DFT results

When Cr3N (P6322) is calculated with DFT-LDA, the ΔHf is -0.45 eV/atom. We ran r2SCAN meta-GGA on ordered Al0.5Ga1.5NAs (No. 156) and found that its ΔHf is -0.22 eV/atom. When Rh6Cu3Sn2Si (No. 71) is calculated with r2SCAN meta-GGA, the ΔHf is -0.44 eV/atom. When Y2MoAl3 (R-3m) is calculated with PET-OMat-S (machine-learned potential), the ΔHf is -0.39 eV/atom.